| compound | functional | remark | result |
|---|---|---|---|
| Fm-3m MgO (100)/F-43m GaAs (100) interface, lattice match 2 | r²SCAN+rVV10 | - | ideal work of adhesion 0.72 J/m2; minimum atom–atom separation across the interface 2.01 angstrom; potential energy step across the interfacial dipole layer -1.87 eV |
| Sn (100)–Sr-terminated SrMoO3 (001) interface | r²SCAN+rVV10 | - | separation work 0.97 J/m2; adhesion energy Wad (capped at twice the metal's surface energy) 0.97 J/m2; Young–Dupré contact angle 51 degrees |
| I4/m Ta4N5 (001)/Fm-3m CaSe (100) interface | r²SCAN+rVV10 | this method failed a lab check: work of separation | ideal work of separation (W_sep) 0.78 J/m2 |
| P4/nmm HfSiS(001) on C2/m Al2O3(100) | r²SCAN+rVV10 | this method failed a lab check: work of separation | ideal work of separation (W_sep) 0.33 J/m2 |
| F-43m GaAs (100)/P4mm PbTiO3 (100) interface | r²SCAN+rVV10 | - | ideal work of separation (W_sep) 1.21 J/m2; closest atomic contact across the interface 1.88 angstrom; dipole potential step across the interface 0.58 eV |
| Pm-3m ErMg (100)/Pmc21 AlGaN2 (100) [wurtzite (11-20)] interface | r²SCAN+rVV10 | this method failed a lab check: work of separation | ideal work of separation (W_sep) 3.79 J/m2 |
| K (110)–TiSi (110) interface | r²SCAN+rVV10 | - | separation work 0.97 J/m2; adhesion energy Wad (capped at twice the metal's surface energy) 0.26 J/m2; Young–Dupré contact angle 0 degrees; interfacial separation 2.33 angstrom |
| Fm-3m TaC (100)/Aea2 Si2CN4 (100) interface | r²SCAN+rVV10 | this method failed a lab check: work of separation | ideal work of separation (W_sep) 1.35 J/m2 |
| Mo (110)–NbB (111) interface | r²SCAN+rVV10 | - | separation work 4.98 J/m2; adhesion energy Wad (capped at twice the metal's surface energy) 4.98 J/m2; Young–Dupré contact angle 62 degrees; interfacial separation 1.87 angstrom |
| P-6m2 WN (0001)/R-3m LiCoO2 (0001) interface | r²SCAN+rVV10 | this method failed a lab check: work of separation | ideal work of separation (W_sep) 1.78 J/m2 |
| Pmn21 Cu3AsS4(110) on P63mc AlN(10-10) | r²SCAN+rVV10 | - | ideal work of separation (W_sep) 0.92 J/m2; closest atomic contact across the interface 1.95 angstrom; dipole potential step across the interface 0.38 eV |
| Ga(010) on Al-ended V2AlC(0001) (211 MAX structure) | r²SCAN+rVV10 | - | separation work 2.03 J/m2; adhesion energy Wad (capped at twice the metal's surface energy) 2.03 J/m2; interfacial separation 2.30 angstrom |
| Pm-3m CsBr (110)/F-43m InP (110) interface | r²SCAN+rVV10 | - | ideal work of separation (W_sep) 0.38 J/m2; closest atomic contact across the interface 3.25 angstrom; dipole potential step across the interface -1.67 eV |
| Rh (111)–Ni2Si (210) interface | r²SCAN+rVV10 | this method failed its lab check | separation work 4.37 J/m2; adhesion energy Wad (capped at twice the metal's surface energy) 4.37 J/m2; Young–Dupré contact angle 50 degrees |
| Pm-3m Sc3InN (100)/F-43m CdTe (110) interface | r²SCAN+rVV10 | this method failed a lab check: work of separation | ideal work of separation (W_sep) 1.43 J/m2 |
| P4/mmm BaNb4O6 (001)/Fm-3m Pb (111) interface | r²SCAN+rVV10 | - | ideal work of separation (W_sep) 0.84 J/m2; closest atomic contact across the interface 3.05 angstrom; work function difference (BaNb4O6 minus Pb) -0.39 eV |